Simulation summary

r2SCANh run on ordered Sr₀.₅Ca₀.₅Sc₂O₄ (F4̄3m, No. 216), +2.25% biaxial (110) strain at constant perpendicular cell length finished: theoretical energy band gap = 5.05 eV
RS-DDH run on O4 Te1 Zn1 (P2/c, No. 13), P = 12 GPa finished: theoretical energy band gap = 3.72 eV
HSE06+D3(BJ) run on ordered ScSi₀.₅Ge₀.₅Se₃ (R3, No. 146), -4.5% biaxial (0001) strain at constant perpendicular cell length finished: theoretical energy band gap = 1.32 eV
r2SCAN run on Mo1 Se3 Te1 V1 (P3m1, No. 156), lattice fixed to that of TaMoSe₃Te finished: theoretical energy band gap = 0.00 eV
r2SCAN run on Fe2 Pt1 (Fd3̄m, No. 227) finished: theoretical energy band gap = 0.00 eV
rSCAN run on Pt1 Se1 (R3m, No. 160) finished: theoretical energy band gap = 0.00 eV
r2SCAN run on As3 Sc4 Se1 (Pm3̄m, No. 221) finished: theoretical energy band gap = 0.00 eV
PBEsol+DMFT run on delta1-molybdenum mononitride, [112̄0]–[0001] shear strain: +3.6% finished: theoretical energy band gap = 0.00 eV [experimental value: unstrained MoN (phase not stated): band gap 0 eV (a metal, no gap)]
DD-RSH-CAM run on Al1 Ge1 P1 S1 (P3m1, No. 156), lattice fixed to that of AlPSiS finished: theoretical energy band gap = 1.89 eV
r2SCAN+D3(BJ)-ATM+SOC run on As2 Ga7 Sb5 (R3m, No. 160) finished: theoretical energy band gap = 0.00 eV
DD-r2SCANH run on H6 Ir1 Pb1 Rb1 (P3m1, No. 156), lattice fixed to that of CsPbIrH₆ finished: theoretical energy band gap = 3.63 eV
RS-DDH run on Al1 As2 B1 (P4̄m2, No. 115), +1% equibiaxial strain in (001) finished: theoretical energy band gap = 1.24 eV
GW (G0W0@r2SCAN) run on Ba1 O6 P1 V1 (P312, No. 149), lattice fixed to that of BaVAsO₆ finished: theoretical energy band gap = 2.92 eV
MS-PBEl run on H1 Te1 Y1 (P6̄m2, No. 187), ε_[0001] = -3.6%, uniaxial finished: theoretical energy band gap = 1.42 eV
r2SCAN run on HgSc2Se2Te2 (C2), +3% biaxial strain in the (001) plane, other dimensions held finished: theoretical energy band gap = 1.25 eV
DD-r2SCANH run on Au1 Cs1 Se3 (C2/c, No. 15), [001]–[010] shear strain: +3.6% finished: theoretical energy band gap = 1.69 eV